With r2SCAN, we obtain for Bi₂Sc₄AsSe (P2/m) a volume per atom of 23.6 Å³/atom. Calculations on Ca3Pd2In9 (Immm) with r2SCAN yield a volume per atom of 23.9 Å³/atom. With r²SCAN+rVV10, we obtain for thallium yttrium iodide (Tl₃YI₆) (C2) a volume per atom of 44.2 Å³/atom. Calculations on ScMg₈ intermetallic (I4/mmm) with r2SCAN yield a volume per atom of 22.8 Å³/atom.